Relaxed structures from a DFT study of the reaction CH3C(CH2)N* → CH3CN* + CH2* on Si-terminated CoSi2(111) precovered with 5.4 N per nm²

They can include metastable forms and reference structures, such as a clean host or a free molecule. Learned potentials proposed many of the starting structures, and made any amorphous part.

A slab (Co36N6Si72), relaxed in rev-vdW-DF2 with the first 54 atoms held:
114
Lattice="11.3475 0 0 -5.6737 9.8272 0 0 0 27.5" pbc="T T F"
Si 0 2.184 6
Si 3.783 2.184 6
Si 7.565 2.184 6
Si -1.891 5.46 6
Si 1.891 5.46 6
Si 5.674 5.46 6
Si -3.782 8.735 6
Si 0 8.735 6
Si 3.783 8.735 6
Co 1.891 1.092 6.772
Co 5.674 1.092 6.772
Co 9.456 1.092 6.772
Co 0 4.368 6.772
Co 3.783 4.368 6.772
Co 7.565 4.368 6.772
Co -1.891 7.643 6.772
Co 1.891 7.643 6.772
Co 5.674 7.643 6.772
Si 0 0 7.544
Si 3.783 0 7.544
Si 7.565 0 7.544
Si -1.891 3.276 7.544
Si 1.891 3.276 7.544
Si 5.674 3.276 7.544
Si -3.783 6.552 7.544
Si 0 6.552 7.544
Si 3.783 6.552 7.544
Si 1.891 1.092 9.088
Si 5.674 1.092 9.088
Si 9.456 1.092 9.088
Si 0 4.368 9.088
Si 3.783 4.368 9.088
Si 7.565 4.368 9.088
Si -1.891 7.643 9.088
Si 1.891 7.643 9.088
Si 5.674 7.643 9.088
Co 0 0 9.861
Co 3.783 0 9.861
Co 7.565 0 9.861
Co -1.891 3.276 9.861
Co 1.891 3.276 9.861
Co 5.674 3.276 9.861
Co -3.783 6.552 9.861
Co 0 6.552 9.861
Co 3.783 6.552 9.861
Si 0 2.184 10.633
Si 3.783 2.184 10.633
Si 7.565 2.184 10.633
Si -1.891 5.46 10.633
Si 1.891 5.46 10.633
Si 5.674 5.46 10.633
Si -3.782 8.735 10.633
Si 0 8.735 10.633
Si 3.783 8.735 10.633
Si 7.605 0.007 12.167
Si 5.72 3.219 12.21
Si 1.889 3.271 12.196
Si 9.421 3.285 12.187
Si -3.772 6.537 12.167
Si 3.794 6.516 12.182
Si 0.009 6.565 12.175
Si -5.652 9.82 12.155
Si -1.844 9.823 12.176
Co -0.046 2.177 12.924
Co 5.697 5.41 12.925
Co -1.89 5.5 12.948
Co -3.748 8.733 12.907
Co 3.827 8.716 12.931
Co 0.061 8.755 12.943
Co 3.803 2.155 12.955
Co 1.875 5.468 12.963
Co 7.582 2.135 13.107
Si 1.859 1.114 13.679
Si 9.473 1.063 13.748
Si -0.025 4.358 13.732
Si 3.78 4.353 13.686
Si 5.74 7.582 13.672
Si -1.837 7.708 13.718
Si 5.662 1.086 13.837
Si 7.587 4.375 13.764
Si 1.91 7.647 13.753
Si 3.904 8.526 15.111
Si -3.758 8.784 15.135
Si -0.188 2.231 15.245
Si 5.707 5.415 15.232
Si -1.912 5.637 15.185
Si 0.103 8.774 15.238
Si 3.724 2.095 15.269
Si 1.786 5.536 15.275
Si 7.528 2.252 15.399
Co 1.681 1.151 15.965
Co 3.733 4.351 15.974
Co 5.74 7.558 16.002
Co -0.133 4.339 16.064
Co 7.59 4.407 16.106
Co -1.841 7.823 16.064
Co 5.532 1.057 16.233
Co 2.017 7.747 16.16
Si 1.863 3.334 16.514
Si 5.561 3.303 16.69
Si 3.786 6.447 16.664
N 7.783 1.237 16.84
Co 9.428 2.337 16.8
Si -0.001 6.646 16.901
Si 3.506 0.04 17.062
Si 2.981 9.61 17.17
Si -3.483 6.93 17.376
Si -5.226 9.476 17.578
N 10.217 0.354 17.656
Si -1.858 4.392 17.747
N 1.955 0.495 17.77
N 6.42 7.788 17.831
N -0.368 5.256 17.869
N 8.046 5.305 17.908
